Simulation summary

Pca21-phase ZrO2 doped with 12.5% Y and 6.25% Si (cation-site basis) and containing 3.12% compensating O vacancies (O-site basis), stress-free, one quasi-random Zr26Y4Si2O62 cell, uniform polarization reversal through the tetragonal structure
functional: r²SCAN+rVV10
remark: not checked against measurements; the tetragonal structure is distorted; the reversed state isn't stable
activation energy to reach the tetragonal phase: 0.9 meV per formula unit

polar Pca2₁ phase of Hf0.5Zr0.5O2 with 12.5 cat.% Y and compensating vacancies on 3.12% of O sites, stress-free, one quasi-random Hf14Zr14Y4O62 cell, uniform polarization reversal through the tetragonal structure
functional: r²SCAN+rVV10
remark: not checked against measurements; the reversed state isn't stable
activation energy to reach the tetragonal phase: 18.8 meV per formula unit